FeCoPd4Ni5 (Cm) by r2SCAN+rVV10 (remark: doubtful: it includes the strain energy of another functional's geometry) => enthalpy of mixing ΔH_mix from the C2/m end members Co₂Pd₄Ni₅ and Fe₂Pd₄Ni₅ -4.776 meV/atom